DFT results

Compound  Space group  Theory  Electric field gradient (EFG) Vzz at titanium nuclei [×10²¹ V/m²]  Quadrupole asymmetry parameter for titanium  Absolute value of eQV_zz/h at the titanium nucleus [MHz]  Highest-frequency Ti NQR line [MHz]  Electric field gradient (EFG) Vzz at tungsten nuclei [×10²¹ V/m²]  Quadrupole asymmetry parameter for tungsten
Mn2WTi  P4/mmm  DFT-r2SCAN  0.52  0.00  3.10  0.664  -2.18  0.00